Within phonons at Γ and the response to a field (r²SCAN+rVV10), InTe (indium monotelluride) (P6_3/mmc) (temperature: 600, bands: hse06, carriers: holes, doping: 19) is found to have a zero-frequency dielectric constant ε(0) given to AMSET of 10.4 and an effective polar phonon energy of 21 meV.

Within phonons at Γ and the response to a field (r²SCAN+U), Hg2WO4 (C2/c) (temperature: 900, bands: hse06, carriers: holes, doping: 19) is found to have a zero-frequency dielectric constant ε(0) given to AMSET of 16.0 and an effective polar phonon energy of 32 meV.

LaBi3Te6 (P21/m) was studied in phonons at Γ and the response to a field (r²SCAN+rVV10), where its zero-frequency dielectric constant ε(0) given to AMSET equals 35.5 and its effective polar phonon energy equals 13 meV.

Within phonons at Γ and the response to a field (r²SCAN+U), monoclinic zinc tungstate is found to have a zero-frequency dielectric constant ε(0) given to AMSET of 17.8 and an effective polar phonon energy of 63 meV.

Within phonons at Γ and the response to a field (r²SCAN), Ag2CdSiTe4 (I-42m) is found to have a zero-frequency dielectric constant ε(0) given to AMSET of 11.9 and an effective polar phonon energy of 17 meV.

CaPo (calcium polonide) (Fm-3m) was studied in phonons at Γ and the response to a field (r²SCAN), where its zero-frequency dielectric constant ε(0) given to AMSET equals 12.7 and its effective polar phonon energy equals 24 meV.

Y6TeO12 (R-3) was studied in phonons at Γ and the response to a field (r²SCAN), where its zero-frequency dielectric constant ε(0) given to AMSET equals 14.0 and its effective polar phonon energy equals 67 meV.

wurtz-stannite AgCd2GaS4 was studied in phonons at Γ and the response to a field (r²SCAN), where its zero-frequency dielectric constant ε(0) given to AMSET equals 8.9 and its effective polar phonon energy equals 35 meV.

Within phonons at Γ and the response to a field (r²SCAN), BaSiN2 (Cmce) is found to have a zero-frequency dielectric constant ε(0) given to AMSET of 15.2 and an effective polar phonon energy of 46 meV.

Within phonons at Γ and the response to a field (r²SCAN), Ca3CdO4 (Pmmn) is found to have a zero-frequency dielectric constant ε(0) given to AMSET of 9.3 and an effective polar phonon energy of 65 meV.

Zn3InAlO6 (R3m) was studied in phonons at Γ and the response to a field (r²SCAN), where its zero-frequency dielectric constant ε(0) given to AMSET equals 9.5 and its effective polar phonon energy equals 67 meV.

Within phonons at Γ and the response to a field (r²SCAN+U), Lu3CuO6 (P-1) is found to have a zero-frequency dielectric constant ε(0) given to AMSET of 16.5 and an effective polar phonon energy of 48 meV.

CuMg2AlSe4 (I-42m) was studied in phonons at Γ and the response to a field (r²SCAN+rVV10), where its zero-frequency dielectric constant ε(0) given to AMSET equals 7.6 and its effective polar phonon energy equals 41 meV.

Within phonons at Γ and the response to a field (r²SCAN+rVV10), Tl3AgTe2 (P2_1/c) is found to have a zero-frequency dielectric constant ε(0) given to AMSET of 35.0 and an effective polar phonon energy of 12 meV.

PbSnO3 (lead metastannate) (R-3) (temperature: 900, carriers: electrons, doping: 19) was studied in phonons at Γ and the response to a field (r²SCAN+rVV10), where its zero-frequency dielectric constant ε(0) given to AMSET equals 10.6 and its effective polar phonon energy equals 54 meV.

PbLa2Te4 (I-42d) was studied in phonons at Γ and the response to a field (r²SCAN+rVV10), where its zero-frequency dielectric constant ε(0) given to AMSET equals 53.5 and its effective polar phonon energy equals 13 meV.

Ga2SiTe (I-42d) (temperature: 300, carriers: electrons, doping: 19) was studied in phonons at Γ and the response to a field (r²SCAN+rVV10), where its zero-frequency dielectric constant ε(0) given to AMSET equals 14.5 and its effective polar phonon energy equals 24 meV.

AgCuMgSiTe4 (I-4) was studied in phonons at Γ and the response to a field (r²SCAN+rVV10), where its zero-frequency dielectric constant ε(0) given to AMSET equals 10.4 and its effective polar phonon energy equals 30 meV.

CaHgO2 (R-3m) (temperature: 300, bands: hse06, carriers: electrons, doping: 19) was studied in phonons at Γ and the response to a field (r²SCAN+rVV10), where its zero-frequency dielectric constant ε(0) given to AMSET equals 7.2 and its effective polar phonon energy equals 55 meV.

Within phonons at Γ and the response to a field (r²SCAN+rVV10), β-gallium oxyhydroxide is found to have a zero-frequency dielectric constant ε(0) given to AMSET of 11.7 and an effective polar phonon energy of 78 meV.

Ba3ThTe7 (Imm2) (temperature: 300, carriers: electrons, doping: 19) was studied in phonons at Γ and the response to a field (r²SCAN+rVV10), where its zero-frequency dielectric constant ε(0) given to AMSET equals 14.0 and its effective polar phonon energy equals 15 meV.

Within phonons at Γ and the response to a field (r²SCAN+rVV10), AgZnInTe3 (C2221) (temperature: 600, bands: hse06, carriers: electrons, doping: 19) is found to have a zero-frequency dielectric constant ε(0) given to AMSET of 11.6 and an effective polar phonon energy of 21 meV.

Within phonons at Γ and the response to a field (r²SCAN), gurimite (barium orthovanadate) is found to have a zero-frequency dielectric constant ε(0) given to AMSET of 19.4 and an effective polar phonon energy of 32 meV.

MgZn3Te4 (I-42m) (temperature: 300, bands: hse06, carriers: electrons, doping: 18) was studied in phonons at Γ and the response to a field (r²SCAN), where its zero-frequency dielectric constant ε(0) given to AMSET equals 9.7 and its effective polar phonon energy equals 27 meV.

Within phonons at Γ and the response to a field (r²SCAN+rVV10), Cd3Se2S (Cmc2_1) is found to have a zero-frequency dielectric constant ε(0) given to AMSET of 9.4 and an effective polar phonon energy of 29 meV.

Within phonons at Γ and the response to a field (r²SCAN), AgZn2InS4 (I-4) (temperature: 600, bands: hse06, carriers: electrons, doping: 19) is found to have a zero-frequency dielectric constant ε(0) given to AMSET of 9.2 and an effective polar phonon energy of 37 meV.

Within phonons at Γ and the response to a field (r²SCAN+rVV10), In2Sb4S9 (P-3c1) is found to have a zero-frequency dielectric constant ε(0) given to AMSET of 62.1 and an effective polar phonon energy of 32 meV.

Within phonons at Γ and the response to a field (r²SCAN), hexagonal lithium peroxide is found to have a zero-frequency dielectric constant ε(0) given to AMSET of 8.6 and an effective polar phonon energy of 73 meV.

Within phonons at Γ and the response to a field (r²SCAN), MgIn2O4 (magnesium indium oxide) (P4_122) (temperature: 900, bands: hse06, carriers: electrons, doping: 19) is found to have a zero-frequency dielectric constant ε(0) given to AMSET of 10.1 and an effective polar phonon energy of 66 meV.

GaO (gallium monoxide) (Imm2) was studied in phonons at Γ and the response to a field (r²SCAN), where its zero-frequency dielectric constant ε(0) given to AMSET equals 7.6 and its effective polar phonon energy equals 64 meV.

Within phonons at Γ and the response to a field (r²SCAN+rVV10), K2Pd3Se4 (Fddd) is found to have a zero-frequency dielectric constant ε(0) given to AMSET of 11.4 and an effective polar phonon energy of 14 meV.

ZrSnTe4 (Cmc2_1) was studied in phonons at Γ and the response to a field (r²SCAN), where its zero-frequency dielectric constant ε(0) given to AMSET equals 14.7 and its effective polar phonon energy equals 15 meV.